Calculated properties

Calculations on the Ge_Si defect in alpha-quartz SiO2 (charge -1, spin 1/2, about C1 symmetry, nucleus: O with 2 Si at 1.61 Å, 3.43 Å from the atom with the most spin) with HSE06 (remark: a lower, rearranged state exists) yield an isotropic ¹⁷O hyperfine coupling a of -9.90 MHz, an axial ¹⁷O hyperfine coupling b (A∥ = a + 2b) of -0.96 MHz, a quadrupole coupling eQVzz/h of ¹⁷O of -5.49 MHz, a field-gradient asymmetry η of 0.18, a net spin on the atom (in its Voronoi cell) of 0.020 electrons and a net s spin on the atom (in its PAW sphere) of 0.001 electrons.

With PBEsol on HSE06 geometries, we obtain for F_O-N_O in monoclinic HfO2 (charge +1, spin 1/2, on the O site with 3 Hf at a mean 2.08 Å and the O site with 3 Hf at a mean 2.08 Å, about C1 symmetry, nucleus: O with 3 Hf at 2.04 to 2.14 Å, 2.87 Å from the atom with the most spin) (remark: this charge is never the stable one) an isotropic ¹⁷O hyperfine coupling a of -5.90 MHz, an axial ¹⁷O hyperfine coupling b (A∥ = a + 2b) of -6.32 MHz, a quadrupole coupling eQVzz/h of ¹⁷O of -0.73 MHz and a net spin on the atom (in its Voronoi cell) of 0.041 electrons.